First-principles data

According to HSE06, In vacancy with 3 added H atoms near the amorphous HfO2/amorphous In2O3 interface (3.0 Å from interface 1 on the amorphous In2O3 side) (remark: one site in one model; the glass itself may hold the carrier; this method missed its lab check) has an E(+2/0) − EV, with EV of amorphous In2O3 of 1.42 eV.